DFT results

With r2SCAN+SOC, we obtain for positive charge carriers (holes) in In2F3 (C2/m, #12) a S (300 K, doping 1e+18 cm⁻³) of 527 μV/K, a S (300 K, doping 1e+19 cm⁻³) of 331 μV/K, a S (300 K, doping 1e+20 cm⁻³) of 150 μV/K and a S (300 K, doping 1e+21 cm⁻³) of 36 μV/K. With r2SCAN+rVV10, we obtain for La4N2Te2S (C2/m, #12) a max. phonon frequency of 575 1/cm, a highest LO phonon frequency at Γ of 575 1/cm, a phonon band centre of 187 1/cm, a θD (from mean phonon frequency) of 359 K, a largest frequency gap in the phonon band structure of 41 1/cm and a zero-point energy of 34.8 meV/atom. Calculations on IrLi6KO6 (R-3m, #166) with r²SCAN yield a root-mean-square displacement of potassium along the c axis at 298 K of 0.141 angstrom, a square root of the mean-square displacement (MSD) of K along an axis normal to c at 298 K of 0.112 angstrom, a root-mean-square displacement of lithium along the c axis at 298 K of 0.091 angstrom, a square root of the mean-square displacement (MSD) of Li along an axis normal to c at 298 K of 0.102 angstrom, a root-mean-square displacement of iridium along the c axis at 298 K of 0.053 angstrom and a square root of the mean-square displacement (MSD) of Ir along an axis normal to c at 298 K of 0.060 angstrom. With r²SCAN, we obtain for LiSr3Be3B3O9F4 (R3m, #160) (T = 600 K) a cutoff frequency for 50% of the phonon heat transport of 63 1/cm and a cutoff frequency for 90% of the phonon heat transport of 527 1/cm. Calculations on ZrGeTe4 (Cmc21, #36) with r2SCAN+rVV10 yield a root-mean-square displacement of tellurium atoms along a at 298 K of 0.104 angstrom, an RMS atomic displacement (Te, b axis, 298 K) of 0.111 angstrom and a root-mean-square displacement of tellurium along the c axis at 298 K of 0.105 angstrom. With HSE06+SOC, we obtain for holes in BiB4O6(OH)3 (P-1) a S (600 K, doping 1e+18 cm⁻³) of 731 μV/K, a S (600 K, doping 1e+19 cm⁻³) of 533 μV/K, a S (600 K, doping 1e+20 cm⁻³) of 334 μV/K and a S (600 K, doping 1e+21 cm⁻³) of 135 μV/K. With r²SCAN, we obtain for Rb4CuSi2O7 (P-1) an average on-site harmonic force constant for rubidium of 42 N/m, an average on-site harmonic force constant for copper of 237 N/m, an average on-site harmonic force constant for silicon of 720 N/m and an average on-site harmonic force constant for oxygen of 265 N/m. Calculations on ZnP (Pbca) with r²SCAN yield a static relative permittivity of 18.9. With r2SCAN+rVV10, we obtain for KLaS2 (R-3m) a calculated minimum direct energy gap of 3.18 eV. Calculations on lutetium oxysulfide (P-3m1, #164) (T = 600 K) with r²SCAN yield a phonon thermal conductivity in the a direction inside one 100 nm grain of 5.6 W/(m K), a lattice thermal conductivity along the b axis within a single 100 nm grain of 5.6 W/(m K) and a grain-interior phonon thermal conductivity parallel to c at 100 nm grain size of 2.9 W/(m K). Calculations on Y2GeTaN5 (Cmc21, #36) with r²SCAN yield a mean atomic volume of 12.1 Å^3/atom. Calculations on KSbP2O8 (R-3, #148) with r²SCAN yield a dimensionless Fröhlich coupling strength for electrons of 4.44, an electron-polaron binding energy Eb of 226 meV, a conduction-band polaron mass of 2.9 m_e, a hole Fröhlich parameter αh of 7.89 and a ⟨ħω_LO⟩ of 48 meV. With r2SCAN+SOC, we obtain for zinc telluride (Cmcm, #63) (remark: The undoped crystal's own electrons and holes change the coefficient by 10 μV/K or more up to 10²¹ per cm³ at 300 K, up to 10²¹ at 600 K and up to 10²¹ at 900 K, and the second set's often at heavier doping and lower temperature too. Those values hang on the overlap, and on giving electrons and holes the same relaxation time. r2SCAN can close a real gap) an undoped thermopower at 300 K with ∇T along c of 11 μV/K, an undoped thermopower at 600 K with ∇T along c of 21 μV/K and an undoped thermopower at 900 K with ∇T along c of 27 μV/K. Calculations on NbSe2Br2 (C2/m, #12) (T = 600 K) with r2SCAN+rVV10 yield a phonon thermal conductivity in the a direction inside one 100 nm grain of 1.5 W/(m K), a lattice thermal conductivity along the b axis within a single 100 nm grain of 2.2 W/(m K) and a grain-interior phonon thermal conductivity parallel to c at 100 nm grain size of 0.47 W/(m K). With r2SCAN+rVV10, we obtain for BaMnS2 (Cmcm) (at 300 K) a κL,a of 2.1 W/(m K), a κph ∥ b of 1.4 W/(m K) and a lattice thermal conductivity κl in the c direction of 1.2 W/(m K). Calculations on CuIn2PS2 (I-4m2) (at 300 K) with r²SCAN yield a κL,a of 8.8 W/(m K), a κph ∥ b of 8.8 W/(m K) and a lattice thermal conductivity κl in the c direction of 6.6 W/(m K).